Simulation summary

[harmonic transition-state theory on r2SCAN+rVV10//rev-vdW-DF2] reaction Al(C2H5)2(Cp)* → Al(C2H5)2* + (Cp)* on Al-terminated NiAl(100) (remark: the same calculation in rev-vdW-DF2 missed its lab check on barriers; no saddle was found on the path): log10 of the backward rate constant in site⁻¹ s⁻¹ at 300 °C and unit coverages = 5.7, log10 γ at 300 °C, γ = reaction probability per gas-surface collision = 0.0